Simulation summary

compound & system & theory & remark & result \\
\hline
non-crystalline InGaZnO$_4$ formed by cooling at 270 kelvin per picosecond & O atom (of those within 4 Å) whose 1s level changes most at an O vacancy (charge 0) & LAK with a full core hole on r2SCAN geometries & such values missed their lab check; a learned potential made the glass; some sites may ionize in a larger cell; some sites aren't minima in HSE06; some sites include a lasting rearrangement of the glass & O K-edge XAS onset shift vs. the same atom without the defect (mean of the 3 sites with 2 In and 2 Zn nearest neighbors) -0.22 eV; mean O K-edge threshold shift with respect to the defect-free structure at the same site, 4 sites bonded to 3 In -0.38 eV; O K-edge XAS onset shift versus the same atom in the defect-free cell, averaged over 3 sites with 1 In, 1 Ga and 1 Zn neighbours -0.43 eV; O K-edge XAS center-of-mass shift vs. the same atom with no defect (avg. of 32 sites) -0.05 eV; defect-induced shift of the O K-edge XAS centroid for the same atom (lowest of 32 sites) -0.42 eV; shift in the center of gravity of the O K-edge absorption spectrum relative to the same atom in the defect-free structure, highest value among 32 sites 0.29 eV \\
amorphous multicomponent oxide with In, Ga and Zn cations in a mole ratio of 1:3:2 & O atom (of a hydroxyl; neighbours Zn at 1.91 Å (which has 4 O), Zn at 2.01 Å (4 O), Zn at 2.09 Å (5 O); H at 0.993 Å; 0.99 Å from the defect) at interstitial H (charge +1; as a hydroxyl; nearest metals Ga at 2.3 Å, Zn at 2.4 Å, Zn at 2.4 Å, Ga at 2.7 Å and Zn at 2.7 Å) & r2SCAN with half a core hole & such values missed their lab check; a learned potential made the glass & O K-edge onset energy relative to that of the same atom in the defect-free cell 1.62 eV; O K-edge XAS spectral centroid relative to that of the same atom in the absence of the defect 1.38 eV \\
amorphous multicomponent oxide with In, Ga and Zn cations in a mole ratio of 2:3:1 & O atom (neighbours In at 2.08 Å (which has 5 O), In at 2.08 Å (6 O), Zn at 2.15 Å (5 O), In at 2.50 Å (5 O); 3.76 Å from the defect) at an O vacancy (charge 0; the missing O was bonded to 3 In and 1 Ga; nearest metals In at 1.7 Å, In at 2.3 Å, Ga at 2.5 Å, Ga at 2.8 Å and In at 2.8 Å) & LAK with a full core hole on r2SCAN geometries & such values missed their lab check; a learned potential made the glass & O K-edge onset energy relative to that of the same atom in the defect-free cell -1.20 eV; O K-edge XAS spectral centroid relative to that of the same atom in the absence of the defect -0.33 eV \\
amorphous In-Ga-Zn oxide (In:Ga:Zn = 3:1:2) & O atom (of a hydroxyl; neighbours Zn at 2.08 Å (which has 5 O), In at 2.16 Å (6 O); H at 0.976 Å; 0.98 Å from the defect) at interstitial H (charge +1; as a hydroxyl; nearest metals In at 2.4 Å, In at 2.4 Å, Ga at 2.4 Å, Zn at 2.6 Å and Zn at 3.2 Å) & r2SCAN with half a core hole & such values missed their lab check; a learned potential made the glass & O K-edge onset energy relative to that of the same atom in the defect-free cell 2.40 eV; O K-edge XAS spectral centroid relative to that of the same atom in the absence of the defect 1.23 eV \\
non-crystalline Ga-Zn oxide of metal composition Ga:Zn = 5:1 & O atom (neighbours Ga at 1.88 Å (which has 4 O), Ga at 1.90 Å (5 O), Ga at 1.91 Å (4 O); 2.16 Å from the defect) at an O vacancy (charge +2; the missing O was bonded to 2 Ga and 1 Zn; nearest metals Ga at 2.1 Å, Ga at 2.5 Å, Zn at 2.6 Å, Ga at 2.9 Å and Ga at 3.3 Å) & r2SCAN with a full core hole & such values missed their lab check; a learned potential made the glass; includes a lasting rearrangement of the glass & O K-edge onset energy relative to that of the same atom in the defect-free cell 0.67 eV; O K-edge XAS spectral centroid relative to that of the same atom in the absence of the defect -0.39 eV \\
amorphous multicomponent oxide with In, Ga and Zn cations in a mole ratio of 1:2:1 & O atom (neighbours Ga at 1.95 Å (which has 4 O), Ga at 1.95 Å (4 O), In at 2.25 Å (5 O), Zn at 2.32 Å (4 O); 1.58 Å from the defect) at an O vacancy (charge +2; the missing O was bonded to 1 In, 1 Ga and 1 Zn; nearest metals Ga at 1.9 Å, Zn at 2.1 Å, In at 3.0 Å, In at 3.1 Å and In at 3.4 Å) & LAK with a full core hole on r2SCAN geometries & such values missed their lab check; a learned potential made the glass; the structure isn't a minimum in HSE06; includes a lasting rearrangement of the glass & O K-edge onset energy relative to that of the same atom in the defect-free cell 0.27 eV; O K-edge XAS spectral centroid relative to that of the same atom in the absence of the defect -0.37 eV \\
amorphous multicomponent oxide with In, Ga and Zn cations in a mole ratio of 3:2:1 & O atom (neighbours Ga at 1.82 Å (which has 4 O), Ga at 1.93 Å (4 O), In at 2.08 Å (5 O); 2.7 Å from the defect) at an O vacancy (charge +2; the missing O was bonded to 2 In and 1 Ga; nearest metals In at 2.0 Å, In at 2.4 Å, Ga at 2.6 Å, Ga at 3.0 Å and Ga at 3.4 Å) & LAK with a full core hole on r2SCAN geometries & such values missed their lab check; a learned potential made the glass & O K-edge onset energy relative to that of the same atom in the defect-free cell -0.22 eV; O K-edge XAS spectral centroid relative to that of the same atom in the absence of the defect -0.06 eV \\
amorphous In-Ga-Zn oxide (In:Ga:Zn = 4:1:1) & O atom (neighbours In at 2.09 Å (which has 4 O), In at 2.14 Å (5 O), In at 2.19 Å (5 O), In at 2.29 Å (6 O); 2.28 Å from the defect) at an O vacancy (charge +2; the missing O was bonded to 4 In; nearest metals In at 2.2 Å, In at 2.4 Å, In at 2.5 Å, In at 2.7 Å and In at 3.6 Å) & r2SCAN with half a core hole & such values missed their lab check; a learned potential made the glass & O K-edge onset energy relative to that of the same atom in the defect-free cell -0.15 eV; O K-edge XAS spectral centroid relative to that of the same atom in the absence of the defect -0.14 eV \\
non-crystalline In-Zn oxide of metal composition In:Zn = 2:1 & O atom (neighbours Zn at 1.95 Å (which has 4 O), Zn at 1.99 Å (4 O), In at 2.14 Å (5 O), In at 2.52 Å (6 O); 3.9 Å from the defect) at an O vacancy (charge +2; the missing O was bonded to 4 In; nearest metals In at 2.3 Å, In at 2.4 Å, In at 2.5 Å, In at 2.8 Å and Zn at 3.4 Å) & r2SCAN with a full core hole & such values missed their lab check; a learned potential made the glass & O K-edge onset energy relative to that of the same atom in the defect-free cell 0.08 eV; O K-edge XAS spectral centroid relative to that of the same atom in the absence of the defect 0.00 eV \\
amorphous multicomponent oxide with In, Ga and Zn cations in a mole ratio of 1:1:2 & O atom (neighbours Zn at 1.96 Å (which has 4 O), Zn at 1.98 Å (4 O), Zn at 2.01 Å (4 O), In at 2.20 Å (6 O); 2.57 Å from the defect) at an O vacancy (charge 0; the missing O was bonded to 1 Ga and 3 Zn; nearest metals Ga at 1.4 Å, Zn at 1.7 Å, Zn at 2.0 Å, Zn at 2.2 Å and In at 2.9 Å) & r2SCAN with half a core hole & such values missed their lab check; a learned potential made the glass & O K-edge onset energy relative to that of the same atom in the defect-free cell -0.14 eV; O K-edge XAS spectral centroid relative to that of the same atom in the absence of the defect -0.09 eV \\
non-crystalline Ga-Zn oxide of metal composition Ga:Zn = 1:2 & O atom (of a hydroxyl; neighbours Zn at 1.96 Å (which has 4 O), Zn at 2.02 Å (4 O), Zn at 2.27 Å (4 O); H at 0.990 Å; 0.99 Å from the defect) at interstitial H (charge +1; as a hydroxyl; nearest metals Zn at 2.3 Å, Zn at 2.5 Å, Ga at 2.6 Å, Zn at 2.8 Å and Ga at 2.9 Å) & r2SCAN with a full core hole & such values missed their lab check; a learned potential made the glass; includes a lasting rearrangement of the glass & O K-edge onset energy relative to that of the same atom in the defect-free cell 1.53 eV; O K-edge XAS spectral centroid relative to that of the same atom in the absence of the defect 0.55 eV \\
non-crystalline In-Ga oxide of metal composition In:Ga = 2:1 & O atom (neighbours Ga at 1.86 Å (which has 3 O), In at 2.06 Å (5 O), In at 2.11 Å (5 O); 2.39 Å from the defect) at an O vacancy (charge 0; the missing O was bonded to 2 In and 1 Ga; nearest metals Ga at 1.6 Å, In at 1.9 Å, In at 2.6 Å, Ga at 3.1 Å and In at 3.6 Å) & LAK with a full core hole on r2SCAN geometries & such values missed their lab check; a learned potential made the glass & O K-edge onset energy relative to that of the same atom in the defect-free cell -0.49 eV; O K-edge XAS spectral centroid relative to that of the same atom in the absence of the defect -0.12 eV \\
amorphous In-Ga oxide (In:Ga = 3:1) & O atom (neighbours Ga at 1.91 Å (which has 4 O), Ga at 2.06 Å (5 O), In at 2.24 Å (6 O), In at 2.30 Å (5 O); 2.44 Å from the defect) at an O vacancy (charge 0; the missing O was bonded to 2 In and 1 Ga; nearest metals In at 1.9 Å, In at 2.1 Å, Ga at 2.1 Å, In at 3.4 Å and In at 3.5 Å) & r2SCAN with a full core hole & such values missed their lab check; a learned potential made the glass; it may ionize in a larger cell & O K-edge onset energy relative to that of the same atom in the defect-free cell -0.43 eV; O K-edge XAS spectral centroid relative to that of the same atom in the absence of the defect -0.15 eV \\
amorphous In-Zn oxide (In:Zn = 1:5) & O atom (of a hydroxyl; neighbours Zn at 1.99 Å (which has 5 O), Zn at 2.03 Å (4 O), Zn at 2.15 Å (5 O); H at 0.967 Å; 0.97 Å from the defect) at interstitial H (charge +1; as a hydroxyl; nearest metals Zn at 2.2 Å, Zn at 2.3 Å, Zn at 2.5 Å, Zn at 2.8 Å and Zn at 2.9 Å) & r2SCAN with a full core hole & such values missed their lab check; a learned potential made the glass & O K-edge onset energy relative to that of the same atom in the defect-free cell 0.64 eV; O K-edge XAS spectral centroid relative to that of the same atom in the absence of the defect 0.78 eV \\
non-crystalline Ga-Zn oxide of metal composition Ga:Zn = 1:1 & O atom (neighbours Ga at 1.82 Å (which has 4 O), Zn at 1.89 Å (3 O), Ga at 1.89 Å (4 O); 2.89 Å from the defect) at an O vacancy (charge +2; the missing O was bonded to 2 Ga and 2 Zn; nearest metals Ga at 1.9 Å, Zn at 2.2 Å, Zn at 2.3 Å, Ga at 3.3 Å and Zn at 3.6 Å) & r2SCAN with half a core hole & such values missed their lab check; a learned potential made the glass; includes a lasting rearrangement of the glass & O K-edge onset energy relative to that of the same atom in the defect-free cell -0.08 eV; O K-edge XAS spectral centroid relative to that of the same atom in the absence of the defect -0.25 eV \\
amorphous multicomponent oxide with In, Ga and Zn cations in a mole ratio of 1:1:4 & O atom (neighbours Zn at 1.92 Å (which has 4 O), Zn at 2.04 Å (4 O), Ga at 2.08 Å (4 O), In at 2.12 Å (5 O); 2.49 Å from the defect) at an O vacancy (charge 0; the missing O was bonded to 2 Ga and 2 Zn; nearest metals Ga at 1.5 Å, Ga at 1.6 Å, Zn at 2.5 Å, Zn at 2.8 Å and Zn at 3.3 Å) & r2SCAN with a full core hole & such values missed their lab check; a learned potential made the glass; includes a lasting rearrangement of the glass & O K-edge onset energy relative to that of the same atom in the defect-free cell -0.23 eV; O K-edge XAS spectral centroid relative to that of the same atom in the absence of the defect -0.11 eV \\